orthorhombic PrYbSe₃ [Cmcm, no. 63], (011) facet, top layer Se, then Se, Se and Pr₂Yb₂
functional: r2SCAN+rVV10
surface energy per unit area: 0.7 J m-2